Simulation summary

anhydrite (anhydrous calcium sulfate)
functional: DFT-HSE06
theoretical electronic band gap: 8.04 eV

hexagonal tripotassium bismuthide [P6$_{3}$/mmc, No. 194]
functional: DFT-HSE06
theoretical smallest direct band-gap energy E$_{g}$,dir: 0.54 eV

orthorhombic Cs$_{3}$Al$_{2}$H$_{5}$ [Cmmm, No. 65]
functional: DFT-HSE06
net magnetization: 0.00 μ_B/atom

cubic Sc$_{4}$Pt$_{6}$Ga$_{7}$ [Im$\bar{3}$m, No. 229]
functional: DFT-r2SCAN
theoretical electronic band gap: 0.00 eV

Sr3Sc3(BO3)5 [R3]
functional: DFT-r2SCAN
volume per atom: 11.5 Å³/atom

tetragonal RbBF$_{4}$ (rubidium fluoroborate) [I$\bar{4}$2m, No. 121]
functional: DD-r2SCANH with spin-orbit coupling
theoretical electronic band gap: 14.73 eV

tetragonal Ba$_{2}$Mn$_{4}$GeP$_{3}$ [P4mm, No. 99]
functional: DFT-r2SCAN
theoretical electronic band gap: 0.00 eV

cubic Mn$_{2}$ZnPo$_{4}$ [Fd$\bar{3}$m, No. 227], transition: Curie
functional: PBE linear response, mean field
MFA Curie temperature from linear-response J$_{ij}$: 446 K

tetragonal PaSiO$_{4}$ [I4$_{1}$/amd, No. 141]
functional: DFT-HSE06
theoretical electronic band gap: 2.38 eV

double perovskite Ca$_{2}$CoTeO$_{6}$
functional: r2SCAN+rVV10
mass per unit volume: 5.18 g/cc
energy relative to the most stable decomposition products: 28 meV per atom
cohesive energy: 5.11 eV atom⁻¹

tetragonal V$_{3}$W$_{2}$Os$_{3}$ [P$\bar{4}$m2, No. 115]
functional: DFT-r2SCAN
volume per atom: 14.4 Å³/atom

tetragonal CaIBr (calcium bromide iodide) [I4/m, No. 87]
functional: DFT-r2SCAN
volume per atom: 41.8 Å³/atom